compound	symmetry	system	method	remark	result
TlGaBi2	P4/mmm	-1% biaxial strain in the (001) plane	DFT (PBEsol)	-	mean atomic volume 27.5 Å^3/atom
InCuTe2	-	two-dimensional (2D) nanosheet	PBEsol+D3(BJ)	-	calculated band-gap energy 1.04 eV
BiSbSe2Te	#160	uniaxially strained by -1% along [1-100]	PET-OMAD-S+D3(BJ) (machine-learned potential)	-	mean atomic volume 27.0 Å^3/atom
wurtzite GaP	#186	+1% (0001) biaxial strain	GFN1-xTB (tight binding)	-	ΔE vs. the undeformed cell 2.141 meV atom⁻¹; mean in-plane stress (negative in compression) 1.492 GPa
ZrHfSi2O8	#119	-0.8% (001) biaxial strain	optB88-vdW	-	calculated min. direct gap 5.112 eV
ordered AlP0.5As0.5	#156	-3% strain along the [0001] axis, no transverse cell relaxation	DFT (PBE)	-	ΔE vs. the undeformed cell 9.949 meV atom⁻¹; axial stress under uniaxial loading (tensile positive) -4.839 GPa
ZrSe2	#225	-	DFT-LDA	-	average electron speed at the Fermi level 3.458 10⁵ m/s
PbMg3Se2Te2	Pm	-	DFT (PBE)	-	CBM effective mass 0.66 m_0
HfSiC2	P63mc	-	PET-OMAD-S (machine-learned potential)	-	arithmetic mean of the Voigt and Reuss shear moduli 56.22 GPa; polycrystalline Young's modulus (Hill) 151.4 GPa; single-crystal elastic constant C11 270.9 GPa; single-crystal elastic constant C12 107.4 GPa; single-crystal elastic constant C13 103.0 GPa; single-crystal elastic constant C33 320.1 GPa
InTlNP	#160	at 1.5 gigapascals	DFT (PBEsol)	-	mean atomic volume 20.5 Å^3/atom
Sr2ZrMnO6	P4/mmm	-	PET-OMat-S (machine-learned potential)	not the ground state	arithmetic mean of the Voigt and Reuss shear moduli 95.33 GPa; polycrystalline Young's modulus (Hill) 232.8 GPa; single-crystal elastic constant C11 278.4 GPa; single-crystal elastic constant C12 101.4 GPa; single-crystal elastic constant C13 60.17 GPa; single-crystal elastic constant C33 258.6 GPa
H4MgZnO4	#12	-	LDA+U	-	CBM effective mass 0.38 m_0
NbLiO2S	#9	-	SevenNet-0 (machine-learned potential)	-	mean atomic volume 14.0 Å^3/atom
MoNbSe2Te2	#187	at 1.5 gigapascals	vdW-DF-cx	doubtful: the average over energy may be far from the value at the Fermi level itself, and can even change the other way	average DOS within approximately ±0.2 eV of the Fermi level 0.799 states/eV per atom
Ni2PdRuGe4	#6	-	DFT-LDA	doubtful: the average over energy may be far from the value at the Fermi level itself, and can even change the other way	average DOS within approximately ±0.2 eV of the Fermi level 0.326 states/eV per atom
La2ScAlO6	P4/mmm	-	DFT (PBEsol)	-	lowest Γ-point phonon frequency excluding acoustic modes (imaginary reported as negative) -130.5 cm^-1; average ε∞ 5.260